DFT results

With r²SCAN on HSE06 geometries, we obtain for Ni replacing B in boron nitride in F-43m, no. 216 (charge -1, spin 1, about Cs symmetry, nucleus: B with 4 N at 1.50 to 1.59 Å, 2.54 Å from the atom with the most spin, mean of 2 alike) (remark: in a test radical the isotropic part was over 25% off the all-electron value) an isotropic component of the boron-11 hyperfine interaction of 3.16 MHz and a b(¹¹B) (A∥ = a + 2b) of 1.17 MHz.